First-principles data

HSE06 hybrid DFT predicts that Cd2ZnHgTe4 in Pm has a density of 6.166 g/cm³, a mean distance to the nearest neighbour of 2.756 Å, a lattice constant a of 7.486 Å, a lattice constant b of 4.560 Å, a lattice constant c of 7.900 Å and a β of the conventional cell of 90.02 °.

WC predicts that hexagonal Ca3SeC3 in P-6m2, hexagonal has a computed band gap of 1.1 eV.